First-principles data

1. BiPd3 [Pmmn, #59], same cell size and shape as Pd3Sn: PET-MAD-S 1.6 (machine-learned potential) lowest optical phonon frequency at Γ (imaginary shown as negative) 59.83 cm-1
2. MgCd2Te3 [Cmc21], -2.25% uniaxial strain along [001], other dimensions held: DFT (PBEsol) (remark: without LO-TO splitting) highest phonon wavenumber at q = 0 (without LO–TO splitting) 254 cm-1
3. BrCdI3Zn [P1, #1]: SCAN0 calculated lowest direct band-gap energy E_dir 4.442 eV
4. Na4AgCl5 [R-3m]: r2SCAN+D3(BJ)-ATM V/N 21.5 Å^3/atom
5. Nb4TaW [C2/m, #12]: optB88-vdW (remark: doubtful: it includes the strain energy of another functional's geometry) ΔH_mix relative to Ta5W (C2/m) and Nb5W (C2/m) 3.347 meV atom⁻¹
6. AgBiCd [P6_3mc, #186]: rev-vdW-DF2 (remark: without LO-TO splitting) highest phonon wavenumber at q = 0 (without LO–TO splitting) 115 cm-1
7. Au2Si5Sr2Zn [Amm2, #38]: HSE06 hybrid DFT electronic DOS in a window of about ±0.2 eV centered on the Fermi energy 0.321 states/eV per atom
8. Ga2In5P7 [I-4m2, #119], same cell size and shape as In5Ga2As7: r2SCAN meta-GGA calculated energy band gap 0.55 eV
9. Ge2Nb [I4/mmm, #139]: HSE06 hybrid DFT lowest optical phonon frequency at Γ (imaginary shown as negative) 156.2 cm-1
10. Be5Hf [P6/mmm]: HSE06 hybrid DFT ΔE_f -0.25 eV atom⁻¹
11. LiZrPtGa [F-43m]: PET-OMat-S (machine-learned potential) longitudinal wave speed c_L in a polycrystal 4.716 km/s, v_t (polycrystal) 2.551 km/s, Debye temperature from elastic constants 336.7 K
12. InNi2Y2 [Immm, #71]: HSE06 hybrid DFT calculated energy band gap 0.00 eV
13. Mn3Pb [Fm-3m], on the lattice of Mn3Ge: r2SCAN+rVV10 electronic DOS in a window of about ±0.2 eV centered on the Fermi energy 0.581 states/eV per atom, mean magnitude of the group velocity on the Fermi surface 2.884 10⁵ m/s, electron spin polarization in an energy window around E_F 50.13 %, maximum local spin moment 3.012 Bohr magnetons
14. Mg4HgSTe4 [R3m]: HSE06 hybrid DFT calculated energy band gap 1.46 eV
15. CaHgSe2 [R-3m, #166]: EV93 average high-frequency dielectric constant 8.722, directionally averaged long-wavelength refractive index 2.953
16. CuLaPt2Zn2 [Cccm, #66]: DFT (PBEsol) ΔE_f -0.65 eV atom⁻¹